Calculated properties

MgGa4As4Se (R3m), on the lattice of MgAl4As4Se by M06-SX => calculated E$_{gap}$ 1.3 eV
intermetallic MgPt$_2$Cd (I4/mmm) by hybrid DFT (HSE06) => D(E) averaged from about 0.2 eV below to about 0.2 eV above E$_F$ 0.198 states/eV per atom, average band velocity magnitude at E$_F$ 12.48 10⁵ m/s, Hill-averaged shear modulus G$_H$ 60.62 GPa, Young's modulus (Voigt–Reuss–Hill average) 159.5 GPa, C$_{11}$ 204.0 GPa, C$_{12}$ 100.9 GPa
titanium ruthenium oxide TiRuO$_3$ (R$\bar{3}$) by hybrid DFT (HSE06) => calculated smallest valence-to-conduction band gap at the same k-point 1.908 eV
Hg$_2$S$_3$SeZn$_2$ (C2) by r2SCAN+D3(BJ)-ATM => mean atomic volume 23 Å3/atom
intermetallic AgCu$_5$ (P4/mmm), +1.5% uniaxial strain along [110], other dimensions held by DFT (PBEsol) (remark: without LO-TO splitting) => maximum zone-center phonon frequency (no LO-TO splitting) 244 cm⁻¹
lanthanum titanium oxide LaTiO (P4/nmm) by DFT (r2SCAN) => mean atomic volume 18 Å3/atom
intermetallic MnRhPtAl (F$\bar{4}$3m) by DFT (r2SCAN) (remark: without LO-TO splitting) => maximum zone-center phonon frequency (no LO-TO splitting) 282 cm⁻¹
barium palladium oxide BaPdO$_3$ (P6$_3$mc), +1.2% uniaxial strain along [11-20] by PET-OMat-S (machine-learned potential) => mean atomic volume 16 Å3/atom
rock salt hafnium monocarbide, +1.5% uniaxial strain along [110] by DFT (r2SCAN) => minimum optical phonon frequency ω$_{min}$ at the Γ point (imaginary modes negative) 397.9 cm⁻¹, λ$_e$-ph 0.201, mean free path of electrons at 300 K 22.31 nm
γ-phosphorus(V) nitride (Imm2), -3% uniaxial strain along [100] by hybrid DFT (HSE06) => calculated smallest valence-to-conduction band gap at the same k-point 4.889 eV
scandium gallium aluminum nitride ScGaAl$_2$N$_4$ (Cmmm), +1.5% uniaxial strain along [100] by DFT (PBEsol) (remark: without LO-TO splitting) => maximum zone-center phonon frequency (no LO-TO splitting) 730 cm⁻¹
intermetallic MgLuCu$_3$Ag (R3m) by PET-OMAD-S (machine-learned potential) => Hill-averaged shear modulus G$_H$ 44.49 GPa, Young's modulus (Voigt–Reuss–Hill average) 116.1 GPa, C$_{11}$ 163.0 GPa, C$_{12}$ 65.65 GPa, C$_{13}$ 67.91 GPa, C$_{33}$ 164.8 GPa
silver boride Ag$_3$B (P6$_3$22), on the lattice of Pd3B by optB88-vdW => D(E) averaged from about 0.2 eV below to about 0.2 eV above E$_F$ 0.176 states/eV per atom
lanthanum yttrium aluminum carbide La$_3$Y$_3$Al$_2$C$_2$ (Fmmm) by LAK (remark: doubtful: it includes the strain energy of another functional's geometry) => enthalpy of mixing ΔH$_{mix}$ from the Pm$\bar{3}$m end members Y$_3$AlC and La$_3$AlC 43.14 meV per atom
intermetallic La$_2$InGa$_3$Al$_4$ (Amm2), +1.6% uniaxial strain along [001] by DFT (r2SCAN) => lattice parameter along the a axis 6.143 Å, b-axis length 6.130 Å, lattice constant c 11.35 Å, volumetric mass density 5.512 g/cm³, nearest-neighbor distance averaged over all atoms 2.750 Å, minimum first-shell distance around In 2.696 Å
barium strontium tantalum oxide Ba$_3$SrTa$_2$O$_9$ (P$\bar{3}$m1), -1.2% biaxial strain in the (10-10) plane by HISS => calculated E$_{gap}$ 5.8 eV